Crystal & Case & Method & Remark & Result \\
\hline
a free-standing (111) film of 5 cation layers cut from non-polar orthorhombic (Pbcn) HfO2 & indexed on a 4.9 × 5.7 × 5.2 Å cell, at -3% biaxial strain, bare & r2SCAN+rVV10 & not checked against measurements; it may have no barrier to the lower form; only metastable; the k-mesh can miss a band edge & ionisation energy I measured to the upper of the slab's two vacuum levels 7.33 eV; ionisation energy on the lower-vacuum-level side 6.58 eV; electron affinity of the surface with the higher vacuum level 3.17 eV; electron affinity relative to the lower of the film's two vacuum levels 2.42 eV; calculated bandgap (counting any surface states) 4.16 eV \\
a free-standing (001) film of 6 cation layers cut from monoclinic (P21/c) ZrO2 & 2×1 cell, bare, doped with 2 Al for Zr and 1 O vacancy per 54 Å² cell, dopants in the middle layers & r2SCAN+rVV10 & not checked against measurements; the doped film is only metastable; the k-mesh can miss a band edge & ionization energy averaged over both surfaces 8.21 eV; Eea averaged over the two sides 3.91 eV; calculated bandgap (counting any surface states) 4.30 eV \\
free-standing fluorite (Fm-3m) CeO₂(110) slab with 8 cation layers & surface substitution 3 O → 2 N, coverage 1 per 42 Å² on each side & one-shot HSE06 on r2SCAN+rVV10 orbitals and geometries & not checked against measurements; the k-mesh can miss a band edge & ionization energy averaged over both surfaces 4.67 eV \\
unsupported (011) nanosheet comprising 8 cationic layers of orthorhombic Pca21-Hf₀.₅Zr₀.₅O₂ & +1.5% in-plane biaxial strain, no adsorbates, polar axis along [001], Hf and Zr on alternating planes & one-shot HSE06 on r2SCAN+rVV10 orbitals and geometries & not checked against measurements; it may have no barrier to the lower form; only metastable; the k-mesh can miss a band edge & ionization energy at the positive polar face 5.45 eV; IE of the P⁻ face 7.09 eV; depth of the conduction band minimum below the vacuum level of the positive polar face 1.38 eV; electron affinity E_vac − EC on the side with negative bound polarization charge 3.03 eV; calculated bandgap (counting any surface states) 4.07 eV \\
unsupported (101) nanosheet comprising 8 cationic layers of orthorhombic Pca21-ZrO₂ & bulk P along [001], NH-substituted surfaces (3 O replaced per 37 Å² on each) & one-shot HSE06 on r2SCAN+rVV10 orbitals and geometries & this method missed its lab check; it may have no barrier to the lower form; sensitive to the arrangement of H; only metastable; the k-mesh can miss a band edge & IE from the bulk valence band edge (P⁺ face) 5.85 eV; ionization energy (IE) from the bulk VBM at the face with negative polarization charge 7.39 eV \\
free-standing slab model of the anatase (I41/amd) TiO₂ (101) surface containing 6 cation layers & 2×1 cell, bare faces, 2 lanthanum in place of titanium and 1 oxygen vacancy per 39 Å² cell, dopants in the middle layers & r2SCAN+rVV10 & not checked against measurements; the k-mesh can miss a band edge & ionisation energy I measured to the upper of the slab's two vacuum levels 7.71 eV; ionisation energy on the lower-vacuum-level side 7.15 eV; electron affinity of the surface with the higher vacuum level 5.21 eV; electron affinity relative to the lower of the film's two vacuum levels 4.66 eV; calculated bandgap (counting any surface states) 2.49 eV \\
unsupported (100) nanosheet comprising 6 cationic layers of orthorhombic Pca21-ZrO₂ & spontaneous polarization along c, 1×2 cell, bare surfaces, co-doped with 1 Nb (on Zr) and 1 N (on O) per 51 Å², dopants in the subsurface (second) cation plane & one-shot HSE06 on r2SCAN+rVV10 orbitals and geometries & not checked against measurements; the k-mesh can miss a band edge & ionisation energy I for the face near the dopant sites 8.11 eV; IP (far surface) 8.26 eV; electron affinity (EA) at the face closest to the dopants 3.30 eV; electron affinity (EA) at the face farther from the dopants 3.45 eV; calculated bandgap (counting any surface states) 4.81 eV \\
unsupported (111) nanosheet comprising 6 cationic layers of orthorhombic Pca21-Hf₀.₅Zr₀.₅O₂ & polar axis c, Hf and Zr in alternate planes, with 1 × (OH⁻ added on the positive face and H⁺ added on the negative face), doped with 2 Y for Hf and 1 O vacancy per 45 Å² cell, dopants in the middle layers & r2SCAN+rVV10 & not checked against measurements; the doped film is only metastable; sensitive to the arrangement of H; the k-mesh can miss a band edge & ionization energy at the positive polar face 6.58 eV; IE of the P⁻ face 5.86 eV; depth of the conduction band minimum below the vacuum level of the positive polar face 2.89 eV; electron affinity E_vac − EC on the side with negative bound polarization charge 2.17 eV; calculated bandgap (counting any surface states) 3.70 eV \\